First-principles data

Q: What does LAK with a full core hole on r2SCAN geometries give for an O atom (neighbours Ga at 1.89 Å (which has 5 O), In at 2.17 Å (6 O), In at 2.24 Å (6 O), In at 2.36 Å (6 O)) in melt-quenched amorphous InGaZnO4 (quench rate 3 K/ps) (sample 4, generated by quenching, no defect introduced, smeared by 1 eV, energy axis anchored to the peak position measured for ZnO) (remark: not checked against measurements; a learned potential made the glass)?
A: The O K-edge absorption cross section at the 1st of 3 peaks is 0.97 Mb, the peak absorption cross section at the oxygen K edge (2nd peak out of 3) is 0.92 Mb and the σ_peak (O K-edge XAS, peak 3 of 3) is 0.93 Mb.